{"formula": "O dangling bond (backed by one Si) near the interface of SiO2 on Si0.75Ge0.25(001) strained to Si", "case": "5.4 Å from interface 1 on the amorphous SiO2 side", "xc": "HSE06", "remark": "one site in one model; one charge is only metastable; a charge may be bound only by the small cell; has a partly filled orbital; this method missed its lab check", "transition level above valence band of Si0.75Ge0.25 (0/-1) [eV]": -0.41, "transition level below conduction band of Si0.75Ge0.25 (0/-1) [eV]": 1.32, "transition level above valence band of amorphous SiO2 (0/-1) [eV]": 3.65, "transition level below conduction band of amorphous SiO2 (0/-1) [eV]": 3.82}